otherwise H-terminated Si(001)-2×1, band of the symmetric Si-H stretch of SiH3 bonded to Ge (mixed with the antisymmetric Si-H stretch of SiH3 bonded to Si; 2 modes per cell) at the reacting site after the step Si2H6(g) → SiH3* + SiH3* (at neighbouring atoms of two dimers in one row (bare Si and bare Ge)), 2.4 nm² cell | rev-vdW-DF2 (remark: not checked against measurements; the product may have lower forms) | out-of-plane IR intensity per cell 26 km/mol
hydroxylated bixbyite In2O3(111), with 3.4 bridging OH per nm², band of the bend of OH bonded to two In (one mode per cell) at the reacting site before the step O-H* + SiMe3(NMe2) → O-SiMe3* + HNMe2, 1.8 nm² cell | DFT (PBEsol) (remark: not checked against measurements; rough, from few k-points) | infrared intensity per cell, sum of the two in-plane polarizations 73 km/mol
zinc-blende BN, silicon dopant on a boron site, charge +1, no free-carrier scattering, 1e20 defects/cm³ | PBEsol (partly with r²SCAN force constants) + T-matrix and Boltzmann transport (remark: the same calculation in r2SCAN missed its lab check on dopants that give free carriers; the defect's scattering is probably a little low) | lattice contribution to the thermal conductivity at 200 K 1030 W m-1 K-1 | lattice contribution to the thermal conductivity at 400 K 407 W m-1 K-1 | lattice contribution to the thermal conductivity at 600 K 312 W m-1 K-1
baddeleyite-type TiO2 with 3 Hf for Ti in 8 formula units, one quasi-random cell, stress-free, space group P1 | HSE06 on r²SCAN+rVV10 geometries (remark: not checked against measurements; the baddeleyite-type cell's phonons weren't tested) | calculated VBM–CBM gap 4.2 eV
polar orthorhombic (Pca21) HfO2, (111) film at -1% biaxial strain, single domain, axis 1 the long one and 3 along the polarization as counted from fluorite | DFT-LDA (remark: not checked against measurements) | clamped-film piezoelectric coefficient d33,f along the film normal -1.80 pm/V
the gas-phase dissociative ionization e⁻ + Ga(MeCp)Me → GaMe⁺ + MeCp + 2 e⁻ | r²SCAN-D4//ωB97X-D3(BJ) (remark: not checked against measurements) | 0 K thermochemical threshold energy 8.99 eV
amorphous silicon oxycarbide with 9% C and no H (modelled as Si42C10O64), reaction Si-C + NH3 → Si-NH2 + H-C of one molecule with one Si-C bond, lowest found in a search over such bonds | r²SCAN+rVV10 (remark: barely checked against measurements; the glass is a bond-switching model; probably about 0.2 eV too low, to judge by coupled cluster on molecules) | transition-state energy relative to the gas-phase molecule and pristine glass 0.21 eV
Ta [Im-3m], free-standing 0.7 nm thick (110) film, 3 atomic layers, with 6.5 Cl atoms/nm² adsorbed in an ordered layer on the top face, 300 K, current along [1-1-1] | PBEsol + non-self-consistent spin-orbit coupling on rescaled r²SCAN geometries (remark: not checked against measurements) | width-normalized ballistic conductance 9.14 G₀/nm | Sharvin conductance per unit area 1.02 ×10¹⁵ S/m² | conductance per unit cross section relative to bulk in the ballistic limit 0.561 | conductivity ratio σ/σ_bulk assuming equal, constant relaxation times 0.388 | ballistic conductance ratio G/G_clean (same crystallographic direction) 0.725
4-atom Mg cluster on bare Ti-terminated TiN(111), lowest flat-lying form | DFT (PBEsol) (remark: the slab's magnetism may be an artefact) | r_min(Mg-Mg) within the cluster 3.16 angstrom | closest contact with a surface Ti atom 2.83 angstrom | total Hirshfeld spin moment of the cluster 0.0 Bohr magnetons | cluster–support adhesion energy, E_adh (gas-phase cluster fixed in the adsorbed geometry as reference, positive for binding) 7.85 eV
fluorinated α-Al2O3(0001), with 15.3 bridging F per nm², etch step *AlF3 + HF(g) → *AlF3-F + H (on 1 O) (HF splitting its H-F bond), 1.37 nm² cell | HSE06-D3(BJ)//r²SCAN+rVV10 (remark: not checked against measurements; a lower path may exist; a surface atom is also pulled from its site; the reacting atom has left the lattice) | reverse activation barrier 3.44 eV
cubic Co [Fm-3m], substitutional palladium | DFT (PBEsol) (remark: the same calculation in RPBE missed its lab check) | isotropic elastic dipole (positive for lattice expansion) 7.3 eV
hexagonal BaZrSe3, r2SCAN structure | r2SCAN meta-GGA (remark: without dispersion, so weakly bound layers or chains may lie too far apart; its Fermi surface is small, so slight doping could change this greatly; it has a gap, or nearly one, in some functional, so may be no metal) | ballistic conductance per unit area across the (0001) plane 0.00579 ×10¹⁵ S/m² | ballistic conductance per unit area across the (10-10) plane 0.00795 ×10¹⁵ S/m² | ballistic conductance per unit area across the (11-20) plane 0.00801 ×10¹⁵ S/m² | ballistic conductance per unit area across the (10-11) plane 0.00675 ×10¹⁵ S/m²
dissociative electron ionisation of an isolated CO(OH)2 molecule giving neutral HOCO2, H⁺ and 2 outgoing electrons, parent molecule: carbonic acid | r²SCAN-D4//ωB97X-D3(BJ) | 0 K thermochemical threshold energy 17.88 eV
tetragonal CuAl2 [I4/mcm], Al_Cu–V_Cu defect complex | r2SCAN meta-GGA (remark: not checked against measurements) | binding energy E_b (Cu vacancy and Al on Cu's site, energy cost of separating the pair) 0.06 eV
clean (110) facet of Mo, reaction [C4H7O]* + HfCl4 → Cl* + [C4H7O]HfCl3* at a full inhibitor layer of butanal (bound by butanal → C4H7O* + ½ H2; 5.9 per nm²), less one molecule per cell,, 1.54 nm² cell, gas at 10 Pa | transition-state theory on optB88-vdW//r²SCAN+rVV10 (remark: not checked against measurements; an inhibitor lifts off the surface, over an unknown barrier; an unconfirmed saddle; includes a rearrangement of the surface; the product can fall back, so it assumes a further step that takes 1 s; the top may be a constrained point on the way into the layer; with estimated vibrations) | log10 of the net turnover frequency in s⁻¹ at 150 °C, neglecting competing reactions -8.3 | log10 of the net turnover frequency in s⁻¹ at 250 °C, neglecting competing reactions -9.2 | log10 of the net turnover frequency in s⁻¹ at 350 °C, neglecting competing reactions -9.9
bare RuAl(110) surface, surface Ru atom (bonded to 6 Al and 4 Ru, and to 2 C of the adsorbate; 0.2 Å above the adsorbate-free surface's top heavy atom; one of 2 alike) beside intact adsorbed pyridine, coverage 1.00 per nm² | PBEsol ΔSCF on r²SCAN+rVV10 geometries (remark: its lab check passed, but had no case like this) | ΔBE(Ru 3d5/2) vs. the substrate peak 0.25 eV